DFT results

| formula | symmetry | theory | volume [Å³ per atom] |
|---|---|---|---|
| Cu₂CdO₃ | Cm | DFT (PBE) | 13.0 |